First-principles data

Ni4Sb3Te5 in R3, No. 146 was studied in DFT-r2SCAN, where its ħω_p (r²SCAN) equals 3.50 eV, its r2SCAN square-wire resistivity ρ (w = 8 nm, T = 300 K) equals 49.6 uOhm cm, its Ziman resistivity ρe-ph at T = 77 K (r²SCAN) equals 5.97 uOhm cm, its Drude relaxation time at 300 K (r2SCAN) equals 12.1 fs, its temperature coefficient of the phonon-limited resistivity at 300 K in r2SCAN equals 0.352 % per K and its ρ_max/ρ_min over crystal directions in r2SCAN equals 1.12.
Within DFT-r2SCAN, Ge2Pt5 in C2/c, No. 15 is found to have a ħω_p (r²SCAN) of 3.36 eV, a r2SCAN square-wire resistivity ρ (w = 8 nm, T = 300 K) of 44.9 uOhm cm, a Ziman resistivity ρe-ph at T = 77 K (r²SCAN) of 8.41 uOhm cm, a Drude relaxation time at 300 K (r2SCAN) of 10.1 fs, a temperature coefficient of the phonon-limited resistivity at 300 K in r2SCAN of 0.349 % per K and a ρ_max/ρ_min over crystal directions in r2SCAN of 1.80.
C2TaZr in R-3m, No. 166 was studied in DFT-r2SCAN, where its ħω_p (r²SCAN) equals 6.23 eV, its r2SCAN square-wire resistivity ρ (w = 8 nm, T = 300 K) equals 30.5 uOhm cm, its Ziman resistivity ρe-ph at T = 77 K (r²SCAN) equals 1.90 uOhm cm, its Drude relaxation time at 300 K (r2SCAN) equals 7.2 fs, its temperature coefficient of the phonon-limited resistivity at 300 K in r2SCAN equals 0.448 % per K and its ρ_max/ρ_min over crystal directions in r2SCAN equals 1.15.
Within DFT-r2SCAN, ordered Hf0.5Ti1.5N in Amm2, No. 38 is found to have a ħω_p (r²SCAN) of 3.80 eV, a r2SCAN square-wire resistivity ρ (w = 8 nm, T = 300 K) of 20.7 uOhm cm, a Ziman resistivity ρe-ph at T = 77 K (r²SCAN) of 2.26 uOhm cm, a Drude relaxation time at 300 K (r2SCAN) of 12.0 fs, a temperature coefficient of the phonon-limited resistivity at 300 K in r2SCAN of 0.439 % per K and an electrical resistivity anisotropy ratio (max/min) of 3.38.
Hf6ON2 in P-31m (spin-orbit: if heavy) was studied in the bands' velocities (r2SCAN, with PBEsol's spin-orbit correction), where its ħω_p (r²SCAN) equals 3.28 eV.
Within DFT-r2SCAN, Al9Na2Pt3 in Cmcm, No. 63 is found to have a ħω_p (r²SCAN) of 3.70 eV, a r2SCAN square-wire resistivity ρ (w = 8 nm, T = 300 K) of 38.0 uOhm cm, a resistivity due to phonon scattering at 77 K, calculated with Ziman's formula of 3.95 uOhm cm, a Drude relaxation time at 300 K (r2SCAN) of 12.1 fs, a temperature coefficient of the phonon-limited resistivity at 300 K in r2SCAN of 0.383 % per K and a ρ_max/ρ_min over crystal directions in r2SCAN of 2.91.
Within DFT-r2SCAN, Hf6C5 in C2/m is found to have a ħω_p (r²SCAN) of 3.83 eV, a r2SCAN square-wire resistivity ρ (w = 8 nm, T = 300 K) of 29.9 uOhm cm, a Ziman resistivity ρe-ph at T = 77 K (r²SCAN) of 1.59 uOhm cm, a Drude relaxation time at 300 K (r2SCAN) of 19.4 fs, a temperature coefficient of the phonon-limited resistivity at 300 K in r2SCAN of 0.482 % per K and a ρ_max/ρ_min over crystal directions in r2SCAN of 1.45.
Hf4N2Zn in Cmcm, No. 63 was studied in DFT-r2SCAN, where its ħω_p (r²SCAN) equals 3.61 eV, its r2SCAN square-wire resistivity ρ (w = 8 nm, T = 300 K) equals 26.5 uOhm cm, its Ziman resistivity ρe-ph at T = 77 K (r²SCAN) equals 3.97 uOhm cm, its Drude scattering time τ at 300 K equals 13.8 fs, its temperature coefficient of the phonon-limited resistivity at 300 K in r2SCAN equals 0.389 % per K and its ρ_max/ρ_min over crystal directions in r2SCAN equals 2.15.
Zr6ON2 in Pnnm was studied in DFT-r2SCAN, where its ħω_p (r²SCAN) equals 2.25 eV, its r2SCAN square-wire resistivity ρ (w = 8 nm, T = 300 K) equals 135.6 uOhm cm, its Ziman resistivity ρe-ph at T = 77 K (r²SCAN) equals 15.98 uOhm cm, its Drude scattering time τ at 300 K equals 6.84 fs, its temperature coefficient of the phonon-limited resistivity at 300 K in r2SCAN equals 0.399 % per K and its ρ_max/ρ_min over crystal directions in r2SCAN equals 2.04.
Within the bands' velocities (r2SCAN, with PBEsol's spin-orbit correction), CsCl-type TaW is found to have a ħω_p (r²SCAN) of 7.86 eV.
Within the bands' velocities (r2SCAN, with PBEsol's spin-orbit correction), Pd6BeSb2 in P-62m is found to have a ħω_p (r²SCAN) of 4.14 eV.
Within DFT-r2SCAN, Zr3Tc2Zn in P4/mmm is found to have a ħω_p (r²SCAN) of 5.00 eV, a r2SCAN square-wire resistivity ρ (w = 8 nm, T = 300 K) of 31.7 uOhm cm, a Ziman resistivity ρe-ph at T = 77 K (r²SCAN) of 3.31 uOhm cm, a Drude relaxation time at 300 K (r2SCAN) of 9.1 fs, a temperature coefficient of the phonon-limited resistivity at 300 K in r2SCAN of 0.361 % per K and a ρ_max/ρ_min over crystal directions in r2SCAN of 1.51.
As4HfLu3 in Cmmm, No. 65 was studied in the bands' velocities (r2SCAN, with PBEsol's spin-orbit correction), where its ħω_p (r²SCAN) equals 4.14 eV.
Within the bands' velocities (r2SCAN, with PBEsol's spin-orbit correction), Ir3Zn5 in Cmmm, No. 65 is found to have a ħω_p (r²SCAN) of 4.01 eV.
ordered Hf0.5Zr0.5C in R-3m, No. 166 (spin-orbit: if heavy) was studied in the bands' velocities (r2SCAN, with PBEsol's spin-orbit correction), where its ħω_p (r²SCAN) equals 3.29 eV.
Within DFT-r2SCAN, SbThZr in I4/mmm, No. 139 is found to have a ħω_p (r²SCAN) of 2.89 eV, a r2SCAN square-wire resistivity ρ (w = 8 nm, T = 300 K) of 60.4 uOhm cm, a Ziman resistivity ρe-ph at T = 77 K (r²SCAN) of 8.73 uOhm cm, a Drude relaxation time at 300 K (r2SCAN) of 12.2 fs, a temperature coefficient of the phonon-limited resistivity at 300 K in r2SCAN of 0.352 % per K and an electrical resistivity anisotropy ratio (max/min) of 3.45.